{"compound": "HfZrSnS6", "space_group": "R3, rhombohedral", "method": "rVV10", "mean atomic volume [Å³/atom]": 23}
{"compound": "VW2S4", "space_group": "C2/m, monoclinic", "method": "DFT (PBEsol)", "mean atomic volume [Å³/atom]": 15}